Calculated properties

r2SCAN molecular dynamics predicts that the recoil ejection of H2O from the surface of amorphous HfO₂ loaded with 7.5 nm⁻² HCl, starting from the bare surface (kick along the outward normal to the group H2O as a whole, which has no covalent bonds to the surface and whose O lies 0.14 Å below the highest atom, 1.19 nm² cell at 0 K, one trajectory after a recoil of 0.671 eV) (remark: may be off, as the trajectory didn't conserve energy well; a learned potential made the glass) has a H₂O kinetic energy perpendicular to the surface at 20.8 fs of 0.52 eV, a H₂O kinetic energy perpendicular to the surface at 43.3 fs of 0.35 eV, a H₂O kinetic energy perpendicular to the surface at 71.8 fs of 0.24 eV and a H₂O kinetic energy perpendicular to the surface at 104.8 fs of 0.18 eV.